First-principles data

With PBEsol, harmonic, we obtain for orthorhombic Zr2CsSe6 (No. 71) a lowest optical phonon at Γ (negative if imaginary) by PBEsol of 29 cm⁻¹, a highest phonon at Γ without the LO shift by PBEsol of 249 cm⁻¹, a lowest phonon among the waves that double the cell (negative if imaginary) by PBEsol of 12 cm⁻¹, a most imaginary phonon (negative, or 0 if there is none) by PBEsol of 0 cm⁻¹, a top of the phonon spectrum by PBEsol of 252 cm⁻¹ and a mean phonon frequency by PBEsol of 140 cm⁻¹.